TaMoN in P4/nmm, Re substituting for Ta, 1 in 8 | r2SCAN-L | density of states within about 0.4 eV of the Fermi energy: 0.338 states/eV per atom
HfVPd3Te10 in P1, no. 1, neutral Te vacancy defect (Va(Te)) (site 9 of 10), 30-atom supercell | HSE06 | density of states within about 0.4 eV of the Fermi energy: 0.345 states/eV per atom | spin polarisation near the Fermi level: 1.01 % | cell spin magnetic moment: 2.429 μ_B | highest spin moment of any atom: 1.729 μ_B
Pt2CuAl in P4/mmm, no. 123 | rev-vdW-DF2 | density of states within about 0.4 eV of the Fermi energy: 0.214 states/eV per atom
Ti2Mo2CN3 in P3m1 | PBEsol | density of states within about 0.4 eV of the Fermi energy: 0.436 states/eV per atom | spin polarisation near the Fermi level: 0.10 % | highest spin moment of any atom: 0.021 μ_B
Sc5Si2Te in Fmmm, no. 69 | MS0 | density of states within about 0.4 eV of the Fermi energy: 1.083 states/eV per atom
RuRhCoAl3 in P3m1, no. 156, Fe replacing Al (Fe(Al)) (next to 6 Al, 3 Co, 2 Rh and 3 Ru), 1 in every 18 substituted | PBEsol | density of states within about 0.4 eV of the Fermi energy: 0.342 states/eV per atom | spin polarisation near the Fermi level: 0.98 % | cell spin magnetic moment: 3.767 μ_B | highest spin moment of any atom: 2.848 μ_B
tetragonal Cu3AsS4, Pb replacing Cu (Pb(Cu)) (site 1 of 2), 1 in every 15 substituted | PBEsol | density of states within about 0.4 eV of the Fermi energy: 0.275 states/eV per atom
W5GeSi9 in I4mm, no. 107, Ti replacing W (Ti(W)) (site 3 of 5), 20% Ti substitution | HSE06 | density of states within about 0.4 eV of the Fermi energy: 0.161 states/eV per atom